Calculated properties

[CCSD(T)//PBE0-D3(BJ)] gas-phase reaction Li(thd) → Li + thd, thd: 2,2,6,6-tetramethyl-3,5-heptanedionato (remark: not checked against measurements): bond dissociation enthalpy at 298 K = 490.2 kJ/mol
[PBE0-D3(BJ)] gas-phase reaction GeMe3(OEt) → GeMe2(OEt) + Me: bond dissociation enthalpy at 298 K = 325.5 kJ/mol, reaction entropy at 298 K and 1 bar = 168 J/(mol K)
[ωB97M-V//PBE0-D3(BJ)] gas-phase reaction SiEt(NMe2)3 → Si(NMe2)3 + Et: bond dissociation enthalpy at 298 K = 378.3 kJ/mol, Gibbs energy of reaction at 298 K and 1 bar = 315 kJ/mol, Gibbs energy of reaction at 500 K and 1 bar = 273 kJ/mol, Gibbs energy of reaction at 700 K and 1 bar = 231 kJ/mol
[CCSD(T)//PBE0-D3(BJ)] gas-phase reaction Y(SH)3 → Y(SH)2 + SH (remark: not checked against measurements): bond dissociation enthalpy at 298 K = 395.5 kJ/mol
[ωB97M(2)//PBE0-D3(BJ)] the gas-phase reaction ZrF4(NH2Me) → ZrF4 + MeNH2 (remark: not checked against measurements): bond dissociation enthalpy at 298 K = 105.4 kJ/mol
[r2SCAN-D4//PBE0-D3(BJ)] gas-phase reaction AsEtCl2 → AsCl2 + Et: bond dissociation enthalpy at 298 K = 230.3 kJ/mol
[ωB97M(2)//PBE0-D3(BJ)] gas-phase reaction Ba(acnac)2 → Ba(acnac) + acnac, acnac: 4-methylamino-3-penten-2-onato (remark: not checked against measurements): bond dissociation enthalpy at 298 K = 420.0 kJ/mol
[CCSD(T)//PBE0-D3(BJ)] gas-phase reaction Zr(NMe2) → Zr + NMe2 (remark: not checked against measurements; a ground state's spin is unsure; spin-orbit coupling is treated only roughly): bond dissociation enthalpy at 298 K = 344.5 kJ/mol
[r2SCAN-D4//PBE0-D3(BJ)] gas-phase reaction Ru(C6H6)(dmbd) → Ru(C6H6) + dmbd, dmbd: 2,3-dimethylbutadiene (remark: not checked against measurements): bond dissociation enthalpy at 298 K = 361.5 kJ/mol
[PBE0-D3(BJ)] the gas-phase reaction ZnFCl → ZnF + Cl: bond dissociation enthalpy at 298 K = 420.8 kJ/mol, reaction entropy at 298 K and 1 bar = 129 J/(mol K)
[r2SCAN-D4//PBE0-D3(BJ)] gas-phase reaction ZnMe2(thf) → ZnMe2 + THF, thf: tetrahydrofuran (remark: not checked against measurements): bond dissociation enthalpy at 298 K = 27.2 kJ/mol
[PBE0-D3(BJ)] gas-phase reaction SnCl2(OH)2 → SnCl2(OH) + OH (remark: not checked against measurements): bond dissociation enthalpy at 298 K = 343.7 kJ/mol, reaction entropy at 298 K and 1 bar = 156 J/(mol K)